At the ωB97M-V/SMD//B3LYP-D4 with no outer waters level, aqueous [SbCl6]⁻ (octahedral, singlet) shows a Wiberg bond order from Sb to Cl of 0.62.